Q: What does PBE0-D3(BJ)//ωB97X-D3(BJ) give for the gas-phase dissociative ionization e⁻ + IrCp(CO)(PF3) → IrCp(CO) + PF3⁺ + 2 e⁻ (remark: not checked against measurements; a ground state's spin is unsure)?
A: The thermodynamic threshold energy at 0 K is 14.22 eV.

Task: estimate the PBE0-D3(BJ)//ωB97X-D3(BJ) result for the loss of F⁻ from GaFI on gas-phase electron attachment to leave neutral GaI (remark: not checked against measurements).
Answer: thermodynamic threshold energy at 0 K 0.02 eV

Task: estimate the B2GP-PLYP-D3(BJ)//ωB97X-D3(BJ) result for the loss of I⁻ from BBr<sub>2</sub>I on gas-phase electron attachment to leave neutral BBr<sub>2</sub> (remark: not checked against measurements).
Answer: thermodynamic threshold energy at 0 K 0.46 eV

Task: estimate the r2SCAN-D4//ωB97X-D3(BJ) result for the gas-phase ion-pair formation e⁻ + Hf(NMe2)(OH) → Hf(OH)⁺ + NMe2⁻ + e⁻ (remark: not checked against measurements).
Answer: thermodynamic threshold energy at 0 K 9.61 eV

Task: estimate the B2GP-PLYP-D3(BJ)//ωB97X-D3(BJ) result for the gas-phase ion-pair dissociation e⁻ + MoH<sub>4</sub> → MoH<sub>3</sub>⁺ (rearranged) + H⁻ + e⁻ (remark: not checked against measurements).
Answer: thermodynamic threshold energy at 0 K 9.34 eV

Q: What does r2SCAN-D4//ωB97X-D3(BJ) give for the gas-phase dissociative electron attachment e⁻ + InCl(NH2) → InCl + NH2⁻ (remark: not checked against measurements)?
A: The thermodynamic threshold energy at 0 K is 0.44 eV.

Q: What does r2SCAN-D4//ωB97X-D3(BJ) give for the gas-phase dissociative ionization e⁻ + SiH3(NCO) → SiH3 + NCO⁺ + 2 e⁻ (remark: not checked against measurements)?
A: The thermodynamic threshold energy at 0 K is 16.47 eV.

Task: estimate the PBE0-D3(BJ)//ωB97X-D3(BJ) result for the gas-phase dissociative ionization e⁻ + HfCp2Me → HfCp2 + CH3⁺ + 2 e⁻ (remark: not checked against measurements; a ground state's spin is unsure).
Answer: thermodynamic threshold energy at 0 K 13.09 eV

Task: estimate the r2SCAN-D4//ωB97X-D3(BJ) result for ion-pair production in the gas phase (e + SiBr<sub>2</sub>I → SiBrI⁺ + Br⁻ + e) (remark: not checked against measurements).
Answer: thermodynamic threshold energy at 0 K 7.91 eV

Q: What does ωB97M-V//ωB97X-D3(BJ) give for electron-attachment-induced dissociation of gaseous IBr into Br⁻ and a neutral iodine atom (remark: not checked against measurements)?
A: The thermodynamic threshold energy at 0 K is -1.63 eV.

Task: estimate the r2SCAN-D4//ωB97X-D3(BJ) result for the gas-phase dissociative electron attachment e⁻ + WS2 → WS⁻ + S (remark: not checked against measurements; a ground state's spin is unsure).
Answer: thermodynamic threshold energy at 0 K 4.04 eV

Q: What does ωB97M-V//ωB97X-D3(BJ) give for the process SiF<sub>2</sub>ClBr(g) + e⁻ → SiF<sub>2</sub>Cl(g) + Br⁺(g) + 2e⁻ (remark: not checked against measurements)?
A: The thermodynamic threshold energy at 0 K is 15.85 eV.

Task: estimate the ωB97M-V//ωB97X-D3(BJ) result for the gas-phase dissociative ionization e⁻ + ZnCl2(NHMe2) → ZnCl2⁺ + HNMe2 + 2 e⁻ (remark: not checked against measurements).
Answer: thermodynamic threshold energy at 0 K 12.78 eV

Q: What does r2SCAN-D4//ωB97X-D3(BJ) give for ion-pair production in the gas phase (e + C<sub>2</sub>H<sub>5</sub>Br → CH<sub>3</sub>CHBr⁺ + H⁻ + e) (parent molecule: bromoethane) (remark: not checked against measurements)?
A: The thermodynamic threshold energy at 0 K is 11.08 eV.

Task: estimate the ωB97M-V//ωB97X-D3(BJ) result for the gas-phase dissociative ionization e⁻ + (CF3)2CHOH → CF3CH(O)CF3 + H⁺ + 2 e⁻ (parent molecule: hexafluoroisopropanol).
Answer: thermodynamic threshold energy at 0 K 18.08 eV

Q: What does B2GP-PLYP-D3(BJ)//ωB97X-D3(BJ) give for the gas-phase dissociative ionization e⁻ + ScCl2(OEt) → ScCl(OEt)⁺ + Cl + 2 e⁻ (remark: not checked against measurements)?
A: The thermodynamic threshold energy at 0 K is 11.55 eV.

Q: What does r2SCAN-D4//ωB97X-D3(BJ) give for ion-pair production in the gas phase (e + WI<sub>6</sub> → WI<sub>5</sub>⁺ + I⁻ + e) (remark: not checked against measurements; a ground state's spin is unsure; the neutral has a lower form)?
A: The thermodynamic threshold energy at 0 K is 5.58 eV.

Task: estimate the PBE0-D3(BJ)//ωB97X-D3(BJ) result for the gas-phase dissociative ionization e⁻ + COI2 → CI2 + O⁺ + 2 e⁻ (remark: not checked against measurements).
Answer: thermodynamic threshold energy at 0 K 21.22 eV

Q: What does CCSD(T)//ωB97X-D3(BJ) give for the gas-phase ion-pair formation e⁻ + BMe2F → BMe2⁺ + F⁻ + e⁻ (remark: not checked against measurements)?
A: The thermodynamic threshold energy at 0 K is 10.03 eV.

Q: What does ωB97M-V//ωB97X-D3(BJ) give for the gas-phase dissociative electron attachment e⁻ + BF3(py) → BF2(py)⁻ + F (py: pyridine) (remark: not checked against measurements)?
A: The thermodynamic threshold energy at 0 K is 5.30 eV.

Q: What does PBE0-D3(BJ)//ωB97X-D3(BJ) give for ion-pair production in the gas phase (e + POCl<sub>3</sub> → PCl<sub>3</sub>⁺ + O⁻ + e) (remark: not checked against measurements)?
A: The thermodynamic threshold energy at 0 K is 13.39 eV.

Task: estimate the B2GP-PLYP-D3(BJ)//ωB97X-D3(BJ) result for the gas-phase dissociative ionization e⁻ + Si(CH2Ph)F3 → SiF3 + CH2Ph⁺ + 2 e⁻ (remark: not checked against measurements).
Answer: thermodynamic threshold energy at 0 K 10.83 eV

Q: What does r2SCAN-D4//ωB97X-D3(BJ) give for the V⁻ + O channel of DEA to gaseous VO (remark: not checked against measurements)?
A: The thermodynamic threshold energy at 0 K is 6.22 eV.

Q: What does ωB97M-V//ωB97X-D3(BJ) give for dissociative electron attachment to gas-phase TaF<sub>5</sub>(py) yielding TaF<sub>5</sub>⁻ and pyridine (py: pyridine) (remark: not checked against measurements)?
A: The thermodynamic threshold energy at 0 K is 0.28 eV.